Bi2Hf (No. 58), geometry optimized at the r²SCAN level, axis convention c < a < b
functional: r2SCAN + SOC
remark: without dispersion, so weakly bound layers or chains may lie too far apart
⟨v_F⟩: 3.15 ×10⁵ m/s

low-density amorphous structure of InGaZnO4 at 5.53 grams per cubic centimetre, O atom (bonded to 3 In and 1 Ga at 1.92 to 2.27 Å), defect-free, melt-quenched sample 3
functional: HSE06 on r2SCAN geometries
remark: such values missed their lab check; a learned potential made the glass
¹⁷O NMR quadrupolar coupling parameter C_Q: 1.48 MHz